First-principles data

| Crystal | Symmetry | Theory | Remark | Energy of mixing ΔE_mix (reference states: BaSr3Mg2As4 and BaSr3Mg2P4, both in space group Cm) [meV/atom] |
|---|---|---|---|---|
| As2BaMg2P2Sr3 | Cm | HSE06 hybrid DFT | doubtful: it includes the strain energy of another functional's geometry | -4.606 |
| As3BaMg2PSr3 | Cm | WC | doubtful: it includes the strain energy of another functional's geometry | -3.118 |